Computed values

Task: estimate the ωB97M-V//r²SCAN+rVV10 result for the reaction Zr* + 4 F* + 2 PMe3(g) → Zr vacancy + ZrF4(PMe3)2(g) at a top Zr atom (originally bonded to 6 F) on β-ZrF4(-111) (1.80 nm² cell) (remark: not checked against measurements).
Answer: total reaction energy per atom removed 1.17 eV

Task: estimate the r²SCAN+rVV10 result for the etch reaction CuI(s) + TMEDA(g) → CuI(TMEDA)(g) (TMEDA = tetramethylethylenediamine) of bulk solid CuI (space group F-43m).
Answer: total reaction energy per atom removed 0.38 eV